Simulation summary

Formula, Symmetry, Method, Average bond length from Cu to its 12 closest atoms [Å]
Cu5Sn intermetallic, No. 12, DFT-PBEsol, 2.632
Zr3Cu2AuGa3Sn3, No. 2, DFT-PBEsol, 2.933